Simulation summary

monoclinic ZnCdMg2S3O in Pm by PBEsol (remark: doubtful) => orientationally averaged electronic relative permittivity ε_r,∞ 5.085, isotropically averaged refractive index n(λ → ∞) 2.255